Computed values

[HSE06 ΔSCF] polar-oriented GaN with Si3N4 overlayers, N atom (bonded to 2 Si at 1.68 to 1.72 Å and 1 Ga at 1.91 Å; 2.7 Å from the defect's centre; 1.1 Å into the amorphous Si3N4 from the interface at the Ga face (0001) of GaN) at an N dangling bond (backed by two Si and one Ga) (charge -1; 1.2 Å into the amorphous Si3N4 from the interface at the Ga face (0001) of GaN) in a stack (remark: atoms' shifts narrowly missed their lab check; one small model of the interface; includes this model's interface dipole): ΔEB(N 1s) with respect to the mean EB inside the GaN without the defect = -1.17 eV
[LAK on r²SCAN geometries] amorphous indium gallium zinc oxide with an atomic ratio of In:Ga:Zn = 1:4:1, Ga atom (bonded to 4 O at 1.82 to 1.85 Å), defect-free, quenched sample 6 (remark: such values missed their lab check; a learned potential made the glass; the sign means little, as η is near 1): gallium-71 quadrupolar coupling C_Q = -8.9 MHz